DFT results

LaAlO3 with an amorphous structure, reaction La-O + HCl → La-Cl + H-O of one molecule with one La-O bond, at one 2.5 Å bond picked for a low transition state, with the attacked La bonded to 6 O, and the leaving O to 1 Al and 3 La at angles of 91°, 111° and 141° to the bond, in the product; r²SCAN+rVV10 (remark: a learned potential made the glass; other bonds change too; the molecule falls apart with no barrier); Bader charge on the attacked La atom 2.13 e; q_Bader(leaving O) -1.47 e; net Bader charge on the reacting molecule's Cl -0.73 e; Bader charge q(H) of the transferred atom 0.63 e
La2Si2O7 with an amorphous structure, reaction La-O + NH3 → La-NH2 + H-O of one molecule with one La-O bond, one 2.64 Å bond taken as typical, La (attacked, 8 O neighbours) and O (leaving, 1 Si and 3 La neighbours at 94°, 98° and 113° to the bond), molecule at the site, pre-reaction; r²SCAN+rVV10 (remark: a learned potential made the glass); Bader charge on the attacked La atom 2.21 e; q_Bader(leaving O) -1.55 e; net Bader charge on the reacting molecule's N -1.32 e; Bader charge q(H) of the transferred atom 0.46 e